Q: What does optB88-vdW//rev-vdW-DF2 give for Al(CH3)F* → AlF* + CH3* on Mo(111) (remark: the same calculation in rev-vdW-DF2 missed its lab check)?
A: The intrinsic activation energy of the surface step, from the adsorbed reactant is 0.45 eV.

Q: What does RPBE//rev-vdW-DF2 give for CH3N(CH2)CH3(a) → CH3N(CH)CH3(a) + H(a) on the Ru(0001) facet?
A: The intrinsic activation energy of the surface step, from the adsorbed reactant is 0.36 eV.

Task: estimate the rev-vdW-DF2 result for the dissociation of adsorbed NO into adsorbed N and O on Rh(111) (remark: this method missed its lab check).
Answer: intrinsic activation energy of the surface step, from the adsorbed reactant 1.52 eV